Calculations on C on O's site next to F on O's site in alpha-quartz SiO2 (P3221) (net spin 1 μB at charge +2 and 0 μB at charge +1, in a metastable form at charge +1) with HSE06 hybrid DFT (remark: one charge is never the lowest (negative U); the pair isn't bound at some charges) yield a transition level above valence band (+2/+1) of 2.76 eV and a transition level below conduction band (+2/+1) of 5.06 eV.
With PBE0-D3(BJ)/SMD//B3LYP-D4, we obtain for the Si-N cleavage reaction in the SiN_x wet etch by aqueous H3PO4 (model cluster SiF3-NHSiF3) (3 further explicit waters, etchant at 1 mol/L, associative path) (remark: this method missed its lab check; ωB97M-V's Si-N barriers are far below those from measured etch rates) a Gibbs energy barrier at 25 °C (largest rise from the reactants or any minimum reached first) of 45.2 kJ/mol and a log10 of the Eyring rate per bond in s⁻¹ (25 °C, 1 mol/L of etchant) of 4.9.